Within r2SCAN, NaHClBr (Cm) is found to have a static permittivity of 7.0.
Within r2SCAN, Ti3C (No. 65) is found to have a volume of 14.5 Å³/atom.
Within PBEsol, AuAsO2 (No. 11) is found to have a computed band gap of 1.33 eV.
Within r2SCAN, Rb2TeO2F4 (No. 87) is found to have a lattice constant a of 5.924 Å, a lattice constant c of 9.810 Å, a density of 3.921 g/cm³, a mean distance to the nearest neighbour of 2.129 Å, a shortest distance from O to its first shell of neighbours of 1.807 Å and a longest distance from O to its first shell of neighbours of 1.807 Å.
PbZr2AsTe2 (No. 115) was studied in r²SCAN+rVV10+SOC, where its volume equals 23.8 Å³/atom.
Within r2SCAN, GaCuIrMg (No. 216) is found to have a volume of 14.0 Å³/atom.
ZnPdYSi2 (No. 119) was studied in r²SCAN+SOC, where its density of states within about 0.2 eV of the Fermi level equals 0.194 states/eV per atom.
Within PET-MAD-S 1.6 (machine-learned potential), Li2BrClF8 (No. 81) (remark: doubtful: it relaxed to a cell whose proportions differ from the given one's by over 8%) is found to have a bulk modulus of 18 GPa.
Within PBEsol, AuK2H5 (No. 107) is found to have an elastic constant C13 of 10.39 GPa, an elastic constant C33 of 24.83 GPa, an elastic constant C44 of 8.76 GPa, a Poisson's ratio (Hill average) of 0.271, a longitudinal speed of sound in a polycrystal of 2.729 km/s and a transverse speed of sound in a polycrystal of 1.530 km/s.
NiCo2Fe6Si3 (No. 44) was studied in HSE06, where its energy of formation equals -0.29 eV/atom.
LiB (lithium monoboride) (No. 194) was studied in RPA@r²SCAN, where its energy of formation equals -0.19 eV/atom.
MgBa3O4 (No. 47) was studied in optB88-vdW, where its computed band gap equals 1.74 eV.
ordered Zr0.25Ti0.75S2 (No. 166) was studied in r2SCAN, where its volume equals 20.7 Å³/atom.
Co4RhHf (No. 216) was studied in PBEsol, where its density of states within about 0.2 eV of the Fermi level equals 1.285 states/eV per atom, its spin polarisation near the Fermi level equals -68.28 %, its shear modulus (Hill average) equals 92.11 GPa, its Young's modulus (Hill average) equals 243.3 GPa, its elastic constant C11 equals 340.4 GPa and its elastic constant C12 equals 169.0 GPa.
Within PBEsol+U, SrFeOsO6 (P312) is found to have a largest spin moment on one atom of 3.560 μB.
MgK2Te2 (No. 72) (fixed K2CdTe2 cell) was studied in CAM-B3LYP, where its computed smallest direct gap equals 5.789 eV.